First-principles data

one-shot HSE06 on r2SCAN+rVV10 orbitals and geometries run on M-phase (P21/c) HfO₂ (1̄01) film with 8 layers of metal ions and vacuum on both sides, 35 Å² surface cell, 3 H₂O added to each of the top and bottom faces (remark: the same calculation in r2SCAN+rVV10 missed its lab check) finished: surface energy per unit area (mean of both faces, relative to the crystal and free H2O at 0 K) = -0.2 J/m^2